First-principles data

formula	space group	theory	result
baddeleyite-type lutetium oxyfluoride	-	r2SCAN	electronic permittivity by r2SCAN 3.14
ilmenite-type manganese metagermanate	R-3	HSE06	calculated least direct gap 3.65 eV